DFT results

According to PBEsol, Bi1 Ca1 O3 (R3, No. 146) has a mean high-frequency relative permittivity of 5.331, a n_avg (long-wavelength limit, mean over directions) of 2.309 and an optical anisotropy Δn (n_e − n_o) of -0.018.
According to HSE06, As1 Cd2 Sb3 Si2 (C2, No. 5) has a m_h* (harmonic average over directions) of 0.124 m₀.
According to HSE12s+SOC, As1 Ca4 Mg2 Sb3 (Cm, No. 8) (cell parameters taken from Sr4Mg2Sb3As) has a calculated bandgap of 1.38 eV.
At the HSE06 level, Se1 Zr2 (P63/mmc, No. 194) shows a softest optical mode frequency at q = 0 (negative if unstable) of 85.74 cm⁻¹.
At the PBEsol level, PtCu (P63/mmc) shows a lattice parameter a of 2.696 Å, a c-axis length of 8.528 Å, a volumetric mass density of 16.00 g/cc, a mean NN distance of 2.640 Å and an average distance from Pt to its 12 nearest neighbors of 2.668 Å. As measured, PtCu (rhombohedral mineral, R-3m) has a density of 15.63 g/cm³ (calculated from X-ray cell).
According to PBEsol, Ba1 S2 Sn1 (Pm, No. 6) (remark: without LO-TO splitting) has an ω_max(Γ) of 289 cm⁻¹.
According to r2SCAN, Cu3 V2 (I4/mmm, No. 139) has a volumetric mass density of 8.005 g/cc, a mean NN distance of 2.528 Å, a lattice parameter a of 2.528 Å, a c-axis length of 18.98 Å and a mean distance d_avg of the 12 nearest atoms from the Cu site of 2.573 Å.
According to HSE06, S5 Te1 Zn6 (Cm, No. 8) has a calculated smallest direct gap of 1.868 eV.
According to r2SCAN, Sb3 Se2 Te1 Y6 (C2/m, No. 12) has an average distance from Te to its 6 nearest neighbors of 3.111 Å and an average distance from Se to its 6 nearest neighbors of 2.993 Å.
At the LDA level, CuAu-ordered GaAlAs2 (P-4m2) (-0.75% biaxial strain in the (100) plane) shows an energy relative to the unstrained structure of 1.222 meV/atom and a ⟨σ_∥⟩ (tension positive) of -1.173 GPa.
At the HSE06+D3 level, Br3 Cl1 Hf2 S4 (P1, No. 1) shows a volumetric mass density of 4.860 g/cc, a mean NN distance of 2.388 Å, a lattice parameter a of 6.613 Å, a lattice parameter b of 6.768 Å, a c-axis length of 7.284 Å and an average distance from Br to its 2 nearest neighbors of 2.729 Å.
According to mBEEF, Co5 Cu1 (P-62m, No. 189) has a cell volume per atom of 10.7 Å³/atom.
According to MACE-MPA-0 (machine-learned potential), Ru5 V1 (Cmmm, No. 65) (cell parameters taken from VNi5) has a softest optical mode frequency at q = 0 (negative if unstable) of 195.9 cm⁻¹.
According to MVS, Ga1 Ge2 Sb1 Se5 (R3m, No. 160) has an electronic DOS in a window of about ±0.2 eV centered on the Fermi energy of 0.206 states/eV per atom.
According to LDA, Bi2 P1 Y3 (P-3m1, No. 164) has a cell volume per atom of 26.3 Å³/atom.
At the HSE06 level, Ag1 La5 (P4/mmm, No. 123) ((110) in-plane biaxial strain of +2%) shows a cell volume per atom of 35.8 Å³/atom.
According to SOGGA, P2 Pd1 W1 (P63/mmc, No. 194) (cell parameters taken from NiWP2) has an electronic DOS in a window of about ±0.2 eV centered on the Fermi energy of 0.232 states/eV per atom.
According to PET-OMAD-S (machine-learned potential), Al3 La1 Ni2 (P6/mmm, No. 191) (remark: without LO-TO splitting) has an ω_max(Γ) of 419 cm⁻¹.
At the r2SCAN level, ordered Mg0.8Zn0.2O (Immm, No. 71) shows a cell volume per atom of 9.3 Å³/atom.
According to PBEsol, Cd1 Cl3 Cs2 I1 (I4mm, No. 107) has a C33 of 21.10 GPa, a C44 of 2.63 GPa, a Poisson's ratio (Voigt–Reuss–Hill average) of 0.322, a polycrystalline longitudinal sound velocity of 2.386 km s⁻¹, a polycrystalline shear wave velocity of 1.222 km s⁻¹ and a Debye temperature from elastic constants of 123.8 K.
According to SevenNet-0 (machine-learned potential), La5 O9 Y1 (P31m, No. 157) has an isotropic shear modulus μ (Hill approximation) of 28.78 GPa, a Young's modulus (Voigt–Reuss–Hill average) of 79.15 GPa, a C11 of 171.1 GPa, a C12 of 108.3 GPa, a C13 of 73.48 GPa and a C33 of 125.9 GPa.
According to HSE06, At6 Cs2 K3 Rb1 (Cm, No. 8) has a calculated bandgap of 3.87 eV.
At the HSE06 level, ordered NbAs0.25P0.75 (Pmm2, No. 25) ((001) in-plane biaxial strain of -1.5%) shows an electronic DOS in a window of about ±0.2 eV centered on the Fermi energy of 0.107 states/eV per atom, an energy relative to the unstrained structure of 8.870 meV/atom and a ⟨σ_∥⟩ (tension positive) of -5.938 GPa.
According to HSE06, C2 N1 Nb6 O3 (Cm, No. 8) has a ΔE_f of -1.34 eV per atom.